First-principles data

## CoMn3Ni4 (P4/mmm, no. 123), +1.6% uniaxial strain along [110]
DFT (PBEsol) results
remark: not the ground state
lowest zone-centre optic mode frequency (negative when imaginary): 92.31 cm-1

## InGaAl2O6 (R-3, no. 148), -1% uniaxial strain along [0001]
DFT (r2SCAN) results
lowest zone-centre optic mode frequency (negative when imaginary): 125.8 cm-1
Tr(κL)/3 at 300 K: 9.340 W m-1 K-1
lattice thermal conductivity perpendicular to the c axis at 300 K: 10.24 W m-1 K-1
c-axis component of the lattice thermal conductivity tensor at 300 K: 7.543 W m-1 K-1
average lattice thermal conductivity of the isotopically pure crystal at 300 K: 9.357 W m-1 K-1

## 2H-WS2 (P63/mmc, no. 194)
optB88-vdW results
lowest zone-centre optic mode frequency (negative when imaginary): 26.55 cm-1

## ordered Ta0.75Nb0.25 (Fm-3m, no. 225)
PET-OMAD-S (machine-learned potential) results
lowest zone-centre optic mode frequency (negative when imaginary): 95.32 cm-1

## ordered GaAs0.5Sb0.5 (P3m1, no. 156), at 6 GPa
DFT (r2SCAN) results
lowest zone-centre optic mode frequency (negative when imaginary): 33.63 cm-1

## NiAs-type CrSe (P63/mmc)
hybrid DFT (HSE06) results
remark: not the ground state
lowest zone-centre optic mode frequency (negative when imaginary): -395.8 cm-1

## HgBi2F8 (C2/m, no. 12)
DFT (PBEsol) results
lowest zone-centre optic mode frequency (negative when imaginary): 54.91 cm-1

## Rb2CdThSe4 (P2/m, no. 10)
PET-OMat-S (machine-learned potential) results
lowest zone-centre optic mode frequency (negative when imaginary): 28.83 cm-1

## perovskite LaLuO3, -1% biaxial strain in the (001) plane
DFT (PBEsol) results
lowest zone-centre optic mode frequency (negative when imaginary): 70.27 cm-1
average electronic part of the relative permittivity: 4.800
orientationally averaged refractive index in the long-wavelength limit: 2.191

## ordered AlAs0.25P0.75 (P3m1, no. 156)
PET-OMat-S (machine-learned potential) results
lowest zone-centre optic mode frequency (negative when imaginary): 68.33 cm-1
Tr(κL)/3 at 300 K: 44.00 W m-1 K-1
lattice thermal conductivity perpendicular to the c axis at 300 K: 52.53 W m-1 K-1
c-axis component of the lattice thermal conductivity tensor at 300 K: 26.93 W m-1 K-1
average lattice thermal conductivity of the isotopically pure crystal at 300 K: 44.00 W m-1 K-1

## half-Heusler HfPtGe, +3.6% uniaxial strain along [001], other dimensions held
DFT (LDA) results
lowest zone-centre optic mode frequency (negative when imaginary): 156.8 cm-1

## BaIrF6 (R-3m)
DFT (LDA) results
lowest zone-centre optic mode frequency (negative when imaginary): -92.88 cm-1

## CaMgAsCl (R-3m, no. 166)
r2SCAN+D3(BJ) results
lowest zone-centre optic mode frequency (negative when imaginary): 74.14 cm-1

## Zr2MoRh (P4/mmm)
DFT (PBEsol) results
lowest zone-centre optic mode frequency (negative when imaginary): 103.4 cm-1
phonon-limited basal-plane resistivity at 300 K: 26.17 uOhm cm
c-axis electron-phonon resistivity at 300 K: 30.30 uOhm cm
λ: 0.538
average distance an electron travels between collisions at 300 K: 4.701 nm

## Zr2Te3SeCl4 (Cm, no. 8)
hybrid DFT (HSE06) results
lowest zone-centre optic mode frequency (negative when imaginary): 54.54 cm-1

## Li3UO4 (I4/mmm)
MACE-MPA-0 (machine-learned potential) results
lowest zone-centre optic mode frequency (negative when imaginary): -32.80 cm-1